DFT results

Zn2MgCaSe4 in No. 38; PET-OMAD-S (machine-learned potential); highest zone-centre vibration of the computed cell: 275.0 cm⁻¹
SnZnHg2S4 in P-42m; PET-OMat-S (machine-learned potential); highest zone-centre vibration of the computed cell: 267.4 cm⁻¹
AlCl3 in No. 148; r²SCAN+D3(BJ); highest zone-centre vibration of the computed cell: 450.7 cm⁻¹
PtSnTiSe6 in No. 149; LDA (remark: doubtful: it relaxed to a cell whose proportions differ from the given one's by over 8%); highest zone-centre vibration of the computed cell: 236.2 cm⁻¹
BaIn2Po4 in I422; LDA; highest zone-centre vibration of the computed cell: 166.4 cm⁻¹
ordered Mg0.75Zn0.25Te in No. 8; MACE-MPA-0 (machine-learned potential); highest zone-centre vibration of the computed cell: 257.3 cm⁻¹
ordered Mo0.75W0.25Au2 in No. 44; MACE-MPA-0 (machine-learned potential); highest zone-centre vibration of the computed cell: 169.2 cm⁻¹; energy of mixing from MoAu2 and WAu2 in the Cmcm structure: -2.901 meV/atom
PdCaBaO3 in No. 15; MACE-MPA-0 (machine-learned potential); highest zone-centre vibration of the computed cell: 510.6 cm⁻¹
CuMgCa3Se5 in No. 44; PET-MAD-S 1.6 (machine-learned potential); highest zone-centre vibration of the computed cell: 249.4 cm⁻¹
zincblende CuCl; LDA; highest zone-centre vibration of the computed cell: 271.8 cm⁻¹
ordered Al0.125Ga0.875B2 in No. 191; PET-OMAD-S (machine-learned potential); highest zone-centre vibration of the computed cell: 833.3 cm⁻¹
ordered Sc0.25In0.25Ga0.25Al0.25N in No. 6; PBEsol; highest zone-centre vibration of the computed cell: 687.4 cm⁻¹; energy of mixing from ScIn2AlN4 and ScGa2AlN4 in the Pm structure: 34.21 meV/atom
Ni6Nb5Ti in No. 71; PET-OMat-S (machine-learned potential); highest zone-centre vibration of the computed cell: 294.9 cm⁻¹
CsK2Li3Se3O12 in Imm2; PBEsol; highest zone-centre vibration of the computed cell: 949.0 cm⁻¹
ordered PbSe0.25Te0.25S0.5 in No. 65; SevenNet-0 (machine-learned potential); highest zone-centre vibration of the computed cell: 179.3 cm⁻¹
ordered In2BiSe0.25S0.75 in No. 21; PET-OMat-S (machine-learned potential); highest zone-centre vibration of the computed cell: 180.1 cm⁻¹
AuYBaTe3 in No. 63; PET-OMat-S (machine-learned potential); highest zone-centre vibration of the computed cell: 155.2 cm⁻¹
ordered LaAl0.75Ga0.25O3 in No. 2; r²SCAN; highest zone-centre vibration of the computed cell: 757.9 cm⁻¹
AlSc3As4S16 in No. 82; PET-OMat-S (machine-learned potential); highest zone-centre vibration of the computed cell: 443.6 cm⁻¹
ordered Hf0.5Zr2.5Cu5 in No. 139; MACE-MPA-0 (machine-learned potential); highest zone-centre vibration of the computed cell: 181.4 cm⁻¹; energy of mixing from Zr3Cu5 and Hf3Cu5 in the P4/mmm structure: -1.382 meV/atom
SrCaRu4Ga10 in C2/m; PET-MAD-S 1.6 (machine-learned potential); highest zone-centre vibration of the computed cell: 318.3 cm⁻¹
Sn3Pb3TeSe5 in No. 8; MACE-MPA-0 (machine-learned potential); highest zone-centre vibration of the computed cell: 158.7 cm⁻¹; energy of mixing from PbSnTe2 and PbSnSe2 in the P-3m1 structure: 4.484 meV/atom
HgAu2SiSTe2Se in No. 8; PBEsol; highest zone-centre vibration of the computed cell: 485.6 cm⁻¹
Fe4ZrSiGe in No. 65; r²SCAN (remark: doubtful); highest zone-centre vibration of the computed cell: 420.0 cm⁻¹; energy of mixing from ZrFe4Si2 and ZrFe4Ge2 in the P42/mnm structure: 2.690 meV/atom
ordered K0.25Rb0.75Cl2F in No. 139; PET-MAD-S 1.6+D3(BJ) (machine-learned potential); highest zone-centre vibration of the computed cell: 476.2 cm⁻¹; energy of mixing from RbCl2F and KCl2F in the P4/mmm structure: 1.176 meV/atom
Sn4Se4S in No. 8; MACE-MPA-0 (machine-learned potential); highest zone-centre vibration of the computed cell: 181.5 cm⁻¹; energy of mixing from Sn4S5 and Sn4Se5 in the I4/m structure: 0.982 meV/atom
AgLiTl2I2Cl2 in No. 25; MACE-MPA-0 (machine-learned potential); highest zone-centre vibration of the computed cell: 218.7 cm⁻¹
Ru3FeSc2C2P2 in No. 8; PET-OMat-S (machine-learned potential); highest zone-centre vibration of the computed cell: 949.7 cm⁻¹; energy of mixing from ScFe2CP and ScRu2CP in the Cmcm structure: 16.94 meV/atom
K2NaP in P63mc; SevenNet-0 (machine-learned potential); highest zone-centre vibration of the computed cell: 175.8 cm⁻¹
Sn2TeSe in P4/mmm; LDA (remark: doubtful: differences from other cells or methods may come from unequal k-meshes, smearings or other settings); highest zone-centre vibration of the computed cell: 118.5 cm⁻¹
Bi2Rb2O5 in No. 1; r²SCAN (remark: doubtful: the cells may differ in a second way, such as a distortion that only some of them made, so their differences needn't come from the stated change); highest zone-centre vibration of the computed cell: 616.8 cm⁻¹; hole mass (harmonic mean over directions): 4.910 m_e
Pd3NiPtZr in No. 160; SevenNet-l3i5 (machine-learned potential); highest zone-centre vibration of the computed cell: 310.9 cm⁻¹